First-principles data

| Crystal | Case | Functional | Remark | Specific resistance added to the clean boundary's [fΩ m²] | Specific resistance [fΩ m²] | Mean electron reflection probability [%] | Landauer conductance per area [×10¹⁵ S/m²] |
|---|---|---|---|---|---|---|---|
| F-doped Σ9 (221)[1-10] symmetric tilt grain boundary in fcc Ir | replacing Ir, 1.13 solute atoms per nm² | PBEsol with spin–orbit coupling + Landauer transport | the same calculation in r2SCAN missed its lab check on pure metals' clean boundaries; may not be converged | 0.012 | 0.684 | 56.1 | 0.8212 |
| O at the Σ5 (210)[001] symmetric tilt grain boundary in bcc W | interstitial, 1.11 solute atoms per nm² | LAK + Landauer transport | the same calculation in r2SCAN missed its lab check on pure metals' clean boundaries; may not be converged | 0.070 | 1.66 | 55.4 | 0.3332 |
| Si at the Σ7 (321) symmetric tilt boundary with a [-111] tilt axis in fcc copper | replacing Cu, 4.18 solute atoms per nm² | LAK + Landauer transport | the same calculation in r2SCAN missed its lab check on pure metals' clean boundaries; may not be converged | 0.202 | 0.365 | 29.4 | 0.8052 |
| W substituting for Si at the Σ9 (221)[1-10] symmetric tilt grain boundary in fluorite CoSi2 | 2.36 solute atoms per nm² | r2SCAN + Landauer transport | this method missed its lab check on pure metals' clean boundaries; the solute changed the boundary's structure; may not be converged | 0.92 | 2.91 | 70.2 | 0.2417 |
| Si-doped Σ5 (210)[001] symmetric tilt grain boundary in fcc Al | replacing Al, 1.12 solute atoms per nm² | LAK + Landauer transport | the same calculation in r2SCAN missed its lab check on pure metals' clean boundaries; may not be converged | 0.001 | 0.450 | 38.4 | 0.8526 |